Calculated properties

Sr6La2Al4O15 (space group Cc, #9), species: O2 by HSE -> energy required to liberate one O2 molecule 10.58 eV per molecule, mass loss as O2 in the first decomposition step 1.9 %